Simulation summary

| Formula | Space group | Functional | Energy of formation [eV/atom] |
|---|---|---|---|
| VWNb2S8 | Pmm2 | r2SCAN+D3(BJ) | -1.16 |